Simulation summary

zinc-blende aluminum monophosphide, chromium dopant on an aluminum site, μi = μi(pure element) for every species / r²SCAN with HSE06 band edges (remark: not checked against measurements) / defect formation energy at mid-gap 1.96 eV / ground-state defect charge for EF − EV = Eg/2 0.00 e
monoclinic hafnium(IV) oxide, beryllium dopant on a hafnium site, μi = μi(pure element) for every species / rev-vdW-DF2 with HSE06 band edges (remark: not checked against measurements) / defect formation energy at mid-gap 5.20 eV / ground-state defect charge for EF − EV = Eg/2 -2 e
3C-SiC (F-43m), Sn on Si's site, with the pure elements as reservoirs / r²SCAN with HSE06 band edges (remark: not checked against measurements) / defect formation energy at mid-gap 3.04 eV / ground-state defect charge for EF − EV = Eg/2 0.00 e
rhombohedral moly disulfide, aluminum dopant on a molybdenum site, μi = μi(pure element) for every species / r²SCAN+rVV10 with HSE06 band edges (remark: not checked against measurements) / defect formation energy at mid-gap 2.78 eV / ground-state defect charge for EF − EV = Eg/2 -1 e
ZnTe (F-43m), interstitial Na, with the pure elements as reservoirs / r²SCAN+rVV10 with HSE06 band edges (remark: a lower state may be missing; not checked against measurements) / defect formation energy at mid-gap -0.17 eV / ground-state defect charge for EF − EV = Eg/2 1 e
diamond-cubic germanium, iridium at a substitutional site, μi = μi(pure element) for every species / HSE (remark: an unsure finite-size correction; a hybrid suits this metal reservoir poorly; not checked against measurements) / defect formation energy at mid-gap 0.92 eV / ground-state defect charge for EF − EV = Eg/2 0.00 e / formation energy at the VBM for charge state +1 0.80 eV / formation energy at the VBM for charge state 0 0.92 eV / formation energy at the VBM for charge state -1 1.32 eV
magnesium monoxide (Fm-3m), yttrium dopant on a magnesium site, μi = μi(pure element) for every species / HSE (remark: a lower state may be missing; a hybrid suits this metal reservoir poorly; not checked against measurements) / defect formation energy at mid-gap -0.53 eV / ground-state defect charge for EF − EV = Eg/2 1 e / formation energy at the VBM for charge state +1 -3.80 eV
wurtzite InN (P63mc), interstitial C, with the pure elements as reservoirs / HSE (remark: an unsure finite-size correction; a lower state may be missing; not checked against measurements) / defect formation energy at mid-gap 0.75 eV / ground-state defect charge for EF − EV = Eg/2 4 e / formation energy at the VBM for charge state +4 -0.61 eV